| Formula | Symmetry | Case | Theory | Result |
|---|---|---|---|---|
| TiFeI6 | R3 | sheet, 1 layer | rVV10 | net magnetic moment μ 0.5 μ_B/atom |
| Si3N4 | - | (0001) film, about 7 Å thick, with Sb for the outermost N | HSE06@PBE | calculated energy band gap 2.3 eV |
| Bi3SbSe2Te4 | Cm | As substituting for Te (next to 3 Bi), 25% As | DFT (PBEsol) | lattice parameter a 19.35 angstrom; b-axis length 4.240 angstrom; unit cell dimension c 7.291 angstrom; average distance from the impurity site to the 3 nearest atoms 2.838 angstrom; lattice volume change on a per-atom basis -5.149 % |
| NbWSi4 | P21/m | (010) surface, 4.6 Å film | MACE-MPA-0 (machine-learned potential) | specific surface energy 1.8 J m-2 |
| tetragonal FeCu | P4/mmm | - | DFT (PBEsol) | atomic volume 11 Å³ per atom |
| rhombohedral Li$_2$TaNbO$_6$ | R3 | - | DFT (PBE) | harmonic mean of the directional hole effective masses 1.779 m_0 |
| tetragonal CoCu$_2$ | I4/mmm | - | DFT (PBE) | density of states N(E) averaged over approximately E$_F$ ± 0.2 eV 0.819 states/eV per atom; ⟨v$_F$⟩ 3.549 10⁵ m/s; spin polarisation in the vicinity of the Fermi level -62.15 %; largest local magnetic moment (spin contribution) 1.649 Bohr magnetons |
| WMoO6 | Pmn21 | sheet, 2 layers | r2SCAN+rVV10 | harmonic mean of the directional hole effective masses 1.157 m_0 |